{"compound": "U2N2Se", "space_group": "P-3m1", "method": "r²SCAN", "plasma frequency [eV]": 0.97, "rms Fermi velocity [×10⁵ m/s]": 0.90, "resistivity times mean free path [×10⁻¹⁶ Ω m²]": 51.3, "lowest plasma frequency [eV]": 0.18, "highest plasma frequency [eV]": 1.18, "resistivity times mean free path along best axis [×10⁻¹⁶ Ω m²]": 34.7}
{"compound": "Dy₂NiSn₆", "space_group": "Cmmm", "method": "r²SCAN", "plasma frequency [eV]": 4.47, "rms Fermi velocity [×10⁵ m/s]": 7.76, "resistivity times mean free path [×10⁻¹⁶ Ω m²]": 20.3, "lowest plasma frequency [eV]": 2.49, "highest plasma frequency [eV]": 5.45, "resistivity times mean free path along best axis [×10⁻¹⁶ Ω m²]": 13.7}
{"compound": "CrNi₆In", "space_group": "P4/mmm", "method": "r²SCAN", "plasma frequency [eV]": 3.14, "rms Fermi velocity [×10⁵ m/s]": 2.11, "resistivity times mean free path [×10⁻¹⁶ Ω m²]": 13.3, "lowest plasma frequency [eV]": 2.73, "highest plasma frequency [eV]": 3.32, "resistivity times mean free path along best axis [×10⁻¹⁶ Ω m²]": 12.0}
{"compound": "Ta₃NbS₈", "space_group": "R3̄m", "method": "r2SCAN+rVV10", "plasma frequency [eV]": 4.13, "rms Fermi velocity [×10⁵ m/s]": 5.13, "resistivity times mean free path [×10⁻¹⁶ Ω m²]": 15.9, "lowest plasma frequency [eV]": 1.29, "highest plasma frequency [eV]": 4.98, "resistivity times mean free path along best axis [×10⁻¹⁶ Ω m²]": 11.0}
{"compound": "Sc2Pd5Si3", "space_group": "Cmc21", "method": "r²SCAN", "plasma frequency [eV]": 2.33, "rms Fermi velocity [×10⁵ m/s]": 2.66, "resistivity times mean free path [×10⁻¹⁶ Ω m²]": 25.8, "lowest plasma frequency [eV]": 1.20, "highest plasma frequency [eV]": 3.26, "resistivity times mean free path along best axis [×10⁻¹⁶ Ω m²]": 13.6}
{"compound": "NiAuS₂", "space_group": "P6₃/mmc", "method": "r²SCAN", "plasma frequency [eV]": 2.41, "rms Fermi velocity [×10⁵ m/s]": 3.11, "resistivity times mean free path [×10⁻¹⁶ Ω m²]": 31.4, "lowest plasma frequency [eV]": 0.80, "highest plasma frequency [eV]": 2.89, "resistivity times mean free path along best axis [×10⁻¹⁶ Ω m²]": 21.9}
{"compound": "CoTaTe5", "space_group": "Cmcm", "method": "r2SCAN+rVV10", "plasma frequency [eV]": 2.85, "rms Fermi velocity [×10⁵ m/s]": 4.52, "resistivity times mean free path [×10⁻¹⁶ Ω m²]": 28.3, "lowest plasma frequency [eV]": 1.98, "highest plasma frequency [eV]": 4.01, "resistivity times mean free path along best axis [×10⁻¹⁶ Ω m²]": 15.4}
{"compound": "ZrTi₂AuO", "space_group": "P4/mmm", "method": "r²SCAN", "plasma frequency [eV]": 2.00, "rms Fermi velocity [×10⁵ m/s]": 2.44, "resistivity times mean free path [×10⁻¹⁶ Ω m²]": 32.2, "lowest plasma frequency [eV]": 1.88, "highest plasma frequency [eV]": 2.22, "resistivity times mean free path along best axis [×10⁻¹⁶ Ω m²]": 28.4}
{"compound": "W₂MoMnB₄", "space_group": "Pmm2", "method": "r²SCAN", "plasma frequency [eV]": 4.78, "rms Fermi velocity [×10⁵ m/s]": 5.44, "resistivity times mean free path [×10⁻¹⁶ Ω m²]": 12.5, "lowest plasma frequency [eV]": 4.20, "highest plasma frequency [eV]": 5.59, "resistivity times mean free path along best axis [×10⁻¹⁶ Ω m²]": 8.67}
{"compound": "Pd₈As", "space_group": "I4/mmm", "method": "r²SCAN", "plasma frequency [eV]": 4.49, "rms Fermi velocity [×10⁵ m/s]": 3.10, "resistivity times mean free path [×10⁻¹⁶ Ω m²]": 8.94, "lowest plasma frequency [eV]": 4.35, "highest plasma frequency [eV]": 4.77, "resistivity times mean free path along best axis [×10⁻¹⁶ Ω m²]": 8.34}
{"compound": "Ba8Sb5Te", "space_group": "I-4", "method": "r2SCAN+rVV10", "plasma frequency [eV]": 1.26, "rms Fermi velocity [×10⁵ m/s]": 1.82, "resistivity times mean free path [×10⁻¹⁶ Ω m²]": 63.8, "lowest plasma frequency [eV]": 1.24, "highest plasma frequency [eV]": 1.31, "resistivity times mean free path along best axis [×10⁻¹⁶ Ω m²]": 58.8}
{"compound": "Au₄InP₁₀", "space_group": "R3m", "method": "r²SCAN", "plasma frequency [eV]": 2.08, "rms Fermi velocity [×10⁵ m/s]": 3.19, "resistivity times mean free path [×10⁻¹⁶ Ω m²]": 38.1, "lowest plasma frequency [eV]": 1.26, "highest plasma frequency [eV]": 2.39, "resistivity times mean free path along best axis [×10⁻¹⁶ Ω m²]": 29.4}
{"compound": "Rb2AgCuBr4Cl2", "space_group": "I4/mmm", "method": "r2SCAN+U+rVV10", "plasma frequency [eV]": 1.83, "rms Fermi velocity [×10⁵ m/s]": 4.59, "resistivity times mean free path [×10⁻¹⁶ Ω m²]": 69.9, "lowest plasma frequency [eV]": 1.21, "highest plasma frequency [eV]": 2.07, "resistivity times mean free path along best axis [×10⁻¹⁶ Ω m²]": 55.1}
{"compound": "Y₄ZrAl₅", "space_group": "P4/mmm", "method": "r²SCAN", "plasma frequency [eV]": 3.06, "rms Fermi velocity [×10⁵ m/s]": 4.72, "resistivity times mean free path [×10⁻¹⁶ Ω m²]": 27.3, "lowest plasma frequency [eV]": 2.35, "highest plasma frequency [eV]": 3.36, "resistivity times mean free path along best axis [×10⁻¹⁶ Ω m²]": 22.8}
{"compound": "La₂MgSn", "space_group": "P4/mmm", "method": "r²SCAN", "plasma frequency [eV]": 2.94, "rms Fermi velocity [×10⁵ m/s]": 4.13, "resistivity times mean free path [×10⁻¹⁶ Ω m²]": 24.8, "lowest plasma frequency [eV]": 2.67, "highest plasma frequency [eV]": 3.06, "resistivity times mean free path along best axis [×10⁻¹⁶ Ω m²]": 22.7}
{"compound": "Mn2TiSi", "space_group": "Fm-3m", "method": "r²SCAN", "plasma frequency [eV]": 3.19, "rms Fermi velocity [×10⁵ m/s]": 2.68, "resistivity times mean free path [×10⁻¹⁶ Ω m²]": 13.2, "spin polarisation of current [%]": -100}